First-principles data

GaAlF6 (space group R-3), vanadium-on-gallium substitution; r²SCAN with HSE06 band edges; zero-phonon line energy E_ZPL for capture of an electron by the defect with charge +1: 4.89 eV; Franck-Condon shift d_FC for capture of an electron by a center of charge +1: 1.48 eV; average phonon energy ⟨ħω⟩ for electron trapping at a defect of charge +1: 83 meV; lower bound on the electron–phonon coupling strength (Huang–Rhys S) for electron capture at defect charge +1: 17.9; classical electron capture barrier ΔE_b (initial charge +1): 1.96 eV; PL band maximum ħω_max for radiative capture of a CBM electron in charge state +1: 3.41 eV
YCr3Fe9 (space group Imm2); r²SCAN + spin-orbit coupling; μ_orb of Y (spins ∥ [0 −0.38 1]): -0.007 μB; orbital magnetic moment of yttrium with spins along the a axis: -0.005 μB